alpha-cristobalite SiO₂ (101) surface carrying 4.9 × 10¹⁴ single silanols/cm², band of the skeletal bend at CH bonded to two C and Ru (mixed with the bend of CH bonded to two C and Ru; skeletal bend at Ru bonded to five C and two O; the higher in wavenumber of 2 such; one mode per cell) at the reacting site after the step O-H* + RuCp2 → O-Ru(C5H5)* + CpH, 1.6 nm² cell by r2SCAN+rVV10 (remark: the product may have lower forms) → portion of the band attributable to the stated motion 50 %
otherwise H-covered Si(001)-2×1, band of the antisymmetric deformation of SiH3 bonded to Ge (mixed with the antisymmetric deformation of SiH3 bonded to Si; 2 modes per cell) at the reacting site after the step Si2H6(g) → SiH3* + SiH3* (at the two atoms of one dimer (bare Si and bare Ge)), 2.4 nm² cell by r2SCAN+rVV10 (remark: the product may have lower forms) → portion of the band attributable to the stated motion 56 %